Computed values

crystal, symmetry, system, theory, remark, result
tetragonal In3 La1 Sc2, #123, -, MACE-MPA-0 (machine-learned potential), -, shear modulus (Hill average) 19.03 GPa; Young's modulus (Hill average) 51.49 GPa; elastic constant C11 61.40 GPa; elastic constant C12 54.80 GPa; elastic constant C13 54.80 GPa; elastic constant C33 80.52 GPa
monoclinic Mg2 N3 Nb1, #15, -, hybrid DFT (HSE06), doubtful: it includes the strain energy of another functional's geometry, formation energy -1.16 eV per atom
monoclinic O4 S1 Te3 Zr4, #8, -, SevenNet-0 (machine-learned potential), doubtful: it includes the strain energy of another functional's geometry, energy of mixing from ZrOTe and ZrOS in the P63mc structure 15.26 meV/atom
orthorhombic Ga3 La2 Pd4 Si1, #21, -, r2SCAN+D3(BJ), -, density of states within about 0.4 eV of the Fermi level 0.551 states/eV per atom
NiC2N2S2, C2/m, "neutral N vacancy, 42-atom cell", r2SCAN+rVV10, -, net spin moment of the cell 11 μB; largest spin moment on one atom 1.487 μB
trigonal Co1 H6 Li1 Na2, #164, "neutral Li_Co center, 60 atoms/cell", hybrid DFT (HSE06), -, mean outward shift of the defect site's first shell of neighbours 0.205 Å; largest shift of a host atom 0.214 Å
Al1 Cl6 Co1, -, "neutral V_Cl center in a sheet, 32 atoms/cell", hybrid DFT (HSE06), "doubtful: the cells may be in different spin or electronic states, so their differences needn't come from the stated change", computed widest gap near the Fermi level 0.892 eV; computed gap between filled and empty levels 0.892 eV; net spin moment of the cell 13 μB; largest spin moment on one atom 3.058 μB
rhombohedral Bi2 Li4 Sr1, #166, "(10-10) facet, 6.9-Å-thick slab", DFT (LDA), -, electron affinity 3.30 eV
triclinic Cd5 Se3 Te4 Zn2, #1, "Al_Cd center (site 5 of 5), 1/10 substitution", hybrid DFT (HSE06), -, computed widest gap near the Fermi level 1.315 eV; computed gap between filled and empty levels 0.000 eV
rhombohedral Al1 F6 Ir1, #148, -, hybrid DFT (HSE06), -, computed widest gap near the Fermi level 4.461 eV; computed gap between filled and empty levels 4.461 eV
trigonal Ag1 Al6 Cu3, #156, "Si_Al center (site 2 of 6), 1/18 substitution", r2SCAN+SOC, -, density of states within about 0.4 eV of the Fermi level 0.262 states/eV per atom
tetragonal Ir1 O4 Rb4, #87, "(100) facet, 4.1-Å-thick slab", DFT (LDA), not the ground state, net magnetic moment 0.32 μB per atom
cubic O6 Sr2 Ta1 Ti1, #225, "La_Sr center, 1/8 substitution", PBEsol+DMFT, -, largest lasting moment of a d shell in the paramagnet 0.255 μB; largest instantaneous moment of a d shell 1.335 μB
orthorhombic S3 Sc2, #70, "In_Sc center (site 2 of 2), 1/16 substitution", DFT (r2SCAN), -, lattice constant a 7.427 Å; lattice constant b 10.46 Å; lattice constant c 22.14 Å; mean distance from the doped site to its 6 nearest neighbours 2.625 Å; change in volume per atom 0.649 %
rhombohedral KNbO3, -, "In_Nb center, 1/7 substitution", DFT (r2SCAN), doubtful, net spin moment of the cell 2 μB
hexagonal As1 Cr1 Rh1, #189, "(10-10) facet, 22.1-Å-thick slab", DFT (r2SCAN), not the ground state, mean distance to the nearest neighbour 2.510 Å; distance between the film's outermost nuclei 21.00 Å; shortest distance between two atoms 2.427 Å
monoclinic ordered CdS0.625Te0.375, #8, "N_S center (site 5 of 5), 1/10 substitution", DFT (r2SCAN), -, substitution energy 3.80 eV
tetragonal ordered In0.4Ga0.6As0.8Sb0.2, #119, "(100) facet, 4.2-Å-thick slab", DFT (PBEsol), -, computed band gap 0.59 eV
monoclinic C1 Fe1 Ge2 Mn1 Sc2, #8, "(010) facet, 7.3-Å-thick slab", DFT (PBEsol), -, work function 4.20 eV
rhombohedral Ir1 Pt2 Sc4 Zn1, #166, "La_Sc center (8-fold site), 1/16 substitution", DFT (r2SCAN), -, substitution energy 1.30 eV
tetragonal Cu1 In1 Sn1, #131, "(101) facet, 3.6-Å-thick slab", hybrid DFT (HSE06), doubtful: it includes the strain energy of another functional's geometry, surface energy 0.57 J/m²
orthorhombic Ca2 Ge4 Pt3 Ta1, #21, "Sb_Ge center (site 3 of 3), 1/12 substitution", DFT (PBEsol), -, density of states within about 0.4 eV of the Fermi level 0.431 states/eV per atom
Ca3Ga3Si2TaO14, P321, -, SOGGA11-X, -, computed widest gap near the Fermi level 8.126 eV; computed gap between filled and empty levels 8.126 eV
CaV3Sb4, Fmmm, "W substituting for V (site 1 of 2), 1 in 12", DFT (r2SCAN), "doubtful: the cell, or its vacuum, may be too small for this result", mean distance from the doped site to its 10 nearest neighbours 2.810 Å
LaAuGa6, P4/mmm, -, hybrid DFT (HSE06), -, density of states within about 0.4 eV of the Fermi level 0.203 states/eV per atom
tetragonal Ga3 Mg1 Y4, #123, -, r2SCAN+D3(BJ), -, density of states within about 0.4 eV of the Fermi level 0.500 states/eV per atom
Mo4Se5Te3, Pm, "S substituting for Te (site 2 of 3), 1 in 6", r2SCAN+D3(BJ), -, lattice constant a 5.816 Å; lattice constant b 3.362 Å; lattice constant c 13.47 Å; mean distance from the doped site to its 3 nearest neighbours 2.410 Å; change in volume per atom -1.967 %
monoclinic Ba1 O3 Ti1, #12, "(100) facet, 12.9-Å-thick slab", DFT (PBEsol), -, ionization potential 5.09 eV
monoclinic ordered Ga0.375Al0.625P0.75As0.25, #6, "neutral As_P center (site 1 of 6), 32-site supercell, all Δμ = 0 relative to the elemental phases", DFT (r2SCAN), -, formation energy 0.23 eV
orthorhombic ordered La2S0.5Se2.5, #71, -, PET-OMat-S (machine-learned potential), -, formation energy -1.99 eV per atom
hexagonal H6 Hf1 K2, #189, -, revTPSS, -, hole mass (harmonic mean over directions) 2.456 m_e
tetragonal V5 W11, #123, -, DFT (LDA), -, density of states within about 0.4 eV of the Fermi level 0.513 states/eV per atom